{"formula": "cubic ZrTi7N8", "sg": "Fm-3m, no. 225", "case": "I in dilute solid solution", "xc": "r2SCAN", "heat of solution of I on N's site [eV]": 6.76, "heat of solution of I on N's site at saturation [eV]": 7.94, "change of volume by one atom of I on N's site [Å³]": 22.8}
{"formula": "orthorhombic Hf2BN", "sg": "Cmcm, no. 63", "case": "I in dilute solid solution", "xc": "r2SCAN", "heat of solution of I on N's site [eV]": 6.79, "heat of solution of I on N's site at saturation [eV]": 8.18, "change of volume by one atom of I on N's site [Å³]": 24.2}